At the RPBE//rev-vdW-DF2 level, the decomposition of adsorbed Al(Me-amd)Cl to adsorbed AlCl and adsorbed Me-amd on CoAl(110) terminated by both Al and Co (Me-amd: N,N'-dimethylacetamidinate) shows an activation barrier relative to the adsorbed reactant of 0.72 eV.
According to DFT-HSE06, oxygen vacancy with incorporated nitrogen near the interface between amorphous SiO2 and the amorphous InGaZnO4 beneath it (1.3 Å deep in a-InGaZnO4, measured from interface 1) (remark: one site in one model; the passivant doesn't stay bonded at the defect) has a total spin magnetization in charge state +4 of 1 Bohr magnetons, a nearest-neighbour distance of the N atom (N–O), q = +4 of 1.125 Å, an IAO atomic charge of N for the defect in charge state +4 of 0.17 e and a highest Hirshfeld atomic spin density, on N, q = +4 of 0.46 Bohr magnetons.
At the ωB97M-V/SMD//B3LYP-D4 with no outer waters level, the aqueous equilibrium [TeO(OH)5]⁻ + C6H6O2 ⇌ [TeO(C6H4O2)(OH)3]⁻ + 2 H2O (ligand, in any protonation state: catecholate) (remark: not checked against measurements, and ωB97M-V/SMD's mean absolute error on binding constants is 8.1 log units) shows a decimal logarithm of the equilibrium constant K at 25 °C of 5.1 and a ΔrG° at 25 °C of -29.1 kJ mol⁻¹.
At the HSE06-D3//r2SCAN+rVV10 level, MgCp2 adsorbed on bare β-Ga2O3(010) (associative (non-dissociative) adsorption at 0.73 nm⁻²) (remark: not checked against measurements; partly dissociated, with a bond stretched by over 18%; the surface is metastable, as it has a lower form) shows an E_ads (negative for stable adsorption) of -3.37 eV.
At the harmonic transition-state theory on r2SCAN+rVV10//rev-vdW-DF2 level, the dissociation of adsorbed SiO into adsorbed O and adsorbed Si on the Si-terminated Mo3Si(110) surface (remark: the same calculation in rev-vdW-DF2 missed its lab check on barriers) shows a log10 kf(200 °C) in s⁻¹ of 3.7, a log10 kf(300 °C) in s⁻¹ of 5.2, a log10 kf(400 °C) in s⁻¹ of 6.3, a log10 of the reverse rate constant in s⁻¹ at 300 °C, per site at unit coverages of 7.4 and a log10 of the probability of reaction per surface impingement from the gas at 300 °C of 0.0.
At the B3LYP-D4/C-PCM with 12 explicit outer waters level, aqueous [Mo(NH3)(H2O)5]³⁺ (octahedral, quartet) shows a mean Mo–N(ammine) distance of 2.202 Å, a d_avg(Mo–OH₂) of 2.140 Å, a number of hydrogen bonds donated to outer-sphere water molecules of 11 and a hydrogen-bond number NHB (donor: outer waters, acceptor: solute) of 2.
At the r2SCAN + a Boltzmann size-effect model level, LiC6 (space group P6/mmm) ((0001) top surface, current in that plane and perpendicular to [11-20], single crystal with fully diffuse surfaces) (remark: not checked against measurements; its bulk resistivity comes from a calculation that missed its lab check) shows an electrical resistivity at T = 295 K for a square cross-section interconnect line with 5 nm width of 15.6 μΩ·cm, an electrical resistivity at T = 295 K for a square cross-section interconnect line with 10 nm width of 9.09 μΩ·cm and an electrical resistivity at T = 295 K for a square cross-section interconnect line with 20 nm width of 5.74 μΩ·cm.
At the DFT-PBEsol level, the anatase phase of TiO2 ((112) epilayer, biaxial strain -0.5%, SG C2/c, parent anatase axes, a ≤ b, single domain, T = 0 K, const. strain) (remark: the same calculation in r2SCAN+rVV10 missed its lab check) shows an out-of-plane dielectric constant between fields of ±1 MV/cm of 55.8, a P(1 MV/cm) − P(0) along the film normal of 4.85 μC/cm² and a stored energy density at an out-of-plane field of 1 MV/cm of 2.42 J/cm³.
According to harmonic transition-state theory on rev-vdW-DF2, the reaction SiH3Br* → SiH2Br* + H* on Si-terminated NbSi2(10-12) (remark: this method missed its lab check on barriers; it probably has a faster way to split) has a log10 of the reverse rate constant in s⁻¹ at 300 °C, per site at unit coverages of 8.2 and a log10 of the probability of reaction per surface impingement from the gas at 300 °C of 0.0.
At the DFT-r2SCAN level, monoclinic (P21/c) Hf0.5Zr0.5O2 with Y on 6.25% of the cation sites and compensating vacancies on 1.56% of the O sites (stress-free, one quasi-random Hf15Zr15Y2O63 cell) (remark: not checked against measurements) shows a ΔE vs. Pca2_1 of -45.9 meV per formula unit.
According to r2SCAN+rVV10//rev-vdW-DF2, the CH2NH* fragmentation step giving CH2* + NH* on a TiN(100) slab with an N/Ti mixed termination (remark: the same calculation in rev-vdW-DF2 missed its lab check; the barrier may be too low, as DFT didn't follow the whole path) has an activation barrier relative to the adsorbed reactant of 1.59 eV and a transition-state energy referenced to the vapor-phase reactant of 0.45 eV.
At the HSE06-D3(BJ)//r2SCAN+rVV10 with a ωB97M-V cluster correction level, the etch step (*O)Si(CH3)3 + HCl(g) → *OH + SiCl(CH3)3(g) (HCl breaking the last Si-O back bond) on hydroxylated (101) face of α-cristobalite (SiO2) bearing 4.9 Q³ silanols per nm² (periodic slab with a lateral area of 1.63 nm²) (remark: not checked against measurements) shows an initial-state adsorption energy Ead (negative for binding) of -0.20 eV, a net energy change from isolated reactants to isolated products of 0.36 eV, an energy change on forming the adsorbed products from the separated reactants of -0.20 eV and an energy required to desorb the volatile reaction product of 0.55 eV.
At the DD-RSH-CAM level, interstitial Cl in wurtzite ZnO (space group P63mc) shows a d_min(Cl–O), q = +1 of 1.62 Å and a d_min(Cl–Zn), q = -1 of 2.18 Å.
At the transition-state theory on r2SCAN+rVV10 level, the reaction SiHCl(g) + H* → SiH2Cl* (insertion in a surface bond) at a surface Si atom at a step's edge on hydrogen-terminated Si(001)-2×1 surface with SB steps in the non-rebonded configuration (4.73 nm² slab cell) (remark: not checked against measurements) shows a lg(r/s⁻¹) per free surface site, gas → TS, 1 Torr, 800 °C of 4.2, a lg(r/s⁻¹) per free surface site, gas → TS, 1 Torr, 1000 °C of 3.8, a log₁₀ of the first-order rate constant for reaction from the adsorbed state, in s⁻¹, at 400 °C of 11.5, a log₁₀ of the first-order rate constant for reaction from the adsorbed state, in s⁻¹, at 600 °C of 11.8, a log₁₀ of the first-order rate constant for reaction from the adsorbed state, in s⁻¹, at 800 °C of 11.9 and a log₁₀ of the first-order rate constant for reaction from the adsorbed state, in s⁻¹, at 1000 °C of 12.0.
At the rev-vdW-DF2//r2SCAN+rVV10 level, the reaction Ta(NMe2)5 → Ta(NMe2)4* + NMe2* (Ta(NMe2)5 = pentakis(dimethylamido)tantalum) at a full inhibitor layer of aniline (bound by aniline → C6H6N* + ½ H2; 2.0 per nm²) on bare W(110) (1.48 nm² cell) (remark: not checked against measurements; a product has no bond to the surface, and might desorb) shows a reaction energy from the separated reactants to the adsorbed products of -0.55 eV.
According to r2SCAN+rVV10, a free-standing (100) film of 6 cation layers cut from monoclinic (P21/c) ZrO2 (with 1 HCl taken up on each face per 28 Å² cell) (remark: the same calculation in HSE06 missed its lab check; sensitive to the arrangement of H; the k-mesh can miss a band edge) has an E_vac − E_VBM(bulk) averaged over both surfaces of 8.69 eV.